DFT results

Q: What does r²SCAN give for Y₅Cu₂Al (I4/mcm) (remark: metallic, and in good metals electrons carry most of the heat)?
A: The ratio of bulk to shear moduli (K/G) is 3.96, the longitudinal speed of sound is 3.90 km s⁻¹, the transverse speed of sound is 1.70 km s⁻¹, the average sound speed v_avg is 1.92 km s⁻¹, the Debye temperature (Θ_D) is 195 K and the amorphous limit of the lattice thermal conductivity is 0.48 W m⁻¹ K⁻¹.

Q: What does r2SCAN+rVV10 give for C₁₄H₁₃NOS (P2₁)?
A: The energy above the convex hull is 230 meV atom⁻¹, the E_coh is 4.99 eV atom⁻¹ and the density is 1.49 g/cm³.

Task: estimate the r2SCAN+U result for InV2O5 (Cmcm).
Answer: In-5s N(E_F) per eV per In atom 0.017, In-5p N(E_F) per eV per In atom 0.013, V-3d N(E_F) per eV per V atom 0.62 and O-2p N(E_F) per eV per O atom 0.068

Task: estimate the r²SCAN result for YRhGe₃ (Pmn2₁).
Answer: n(Ge 4p) per atom summed over filled states 2.6 and mean energy of the filled germanium 4p states measured from the Fermi level -3.11 eV

Q: What does r²SCAN give for Ni₁₅In₄Si (P4/mmm)?
A: The calculated band-gap energy is 0.00 eV.

Q: What does r²SCAN give for Ru₂NbAl (P4/mmm)?
A: The interband part of Im ε(ω) at a photon energy of 3 eV is 25 and the interband part of Im ε(ω) at a photon energy of 5 eV is 15.

Q: What does r2SCAN + SOC give for Zr2Fe3Ga4 (Fmmm)?
A: The spin magnetization μ₀M is 0.44 T.

Q: What does r²SCAN give for HoAu₃Al₇ (R3̄c)?
A: The ħω_p (intraband, unscreened) is 3.62 eV, the minimum unscreened ħω_p over polarizations is 2.39 eV, the ħω of the lowest plasmon is 15.65 eV, the solar absorptance α_s (opaque) is 43 %, the VLT (10 nm film) is 14 % and the width of the hyperbolic frequency range is 0.00 eV.

Q: What does r²SCAN give for GaPaMoO₆ (P4₂nm)?
A: The volume is 12.1 Å^3/atom.

Task: estimate the r2SCAN+rVV10 result for CoTa₂Se₆ (P1̄) (remark: metallic, and in good metals electrons carry most of the heat).
Answer: ratio of bulk to shear moduli (K/G) 1.93, longitudinal speed of sound 3.01 km s⁻¹, transverse speed of sound 1.67 km s⁻¹, average sound speed v_avg 1.86 km s⁻¹, Debye temperature (Θ_D) 197 K and amorphous limit of the lattice thermal conductivity 0.45 W m⁻¹ K⁻¹

Q: What does r²SCAN give for Rb₂Zn₅As₄ (Cmcm)?
A: The VB1–VB2 splitting is 0.00 eV.

Task: estimate the r2SCAN+rVV10 result for C₁₀H₁₄B₂CdCl₄N₂O₄ (P1̄).
Answer: energy above the convex hull 184 meV atom⁻¹, E_coh 4.69 eV atom⁻¹ and density 2.07 g/cm³

Q: What does r²SCAN give for Y₆NiRh (Pmc2₁)?
A: The volume is 27.0 Å^3/atom.

Task: estimate the r²SCAN result for NiTi₃S₆ (R3̄).
Answer: C11 160 GPa, C12 30.4 GPa, C13 28.5 GPa, C33 118 GPa, C44 41.7 GPa and C14 -1.2 GPa

Q: What does r2SCAN shifted to the HSE06 gap give for Sr₂HfGeO₆ (P4/mmm)?
A: The photon energy hν at the 1 per micron onset of direct absorption is 4.77 eV, the calculated optical absorption onset relative to E_g is 0.80 eV, the photon energy hν at the 10 per micron onset of direct absorption is 5.77 eV, the α_direct at λ = 589 nm is 0.00 per μm and the η_max of an ideal 0.5 μm thick solar cell (direct transitions only) is 0.0 %.

Q: What does r2SCAN shifted to the HSE06 gap give for TmRuF₇ (P2₁/m)?
A: The long-wavelength limit of the optical refractive index n_∞ is 1.59, the electronic part of the relative permittivity (ε_el) is 2.54, the n(589 nm) is 1.62, the Δn (long-wavelength limit) is 0.065, the birefringence (λ = 589 nm) is 0.071 and the photon energy hν at the 1 per micron onset of direct absorption is 4.08 eV.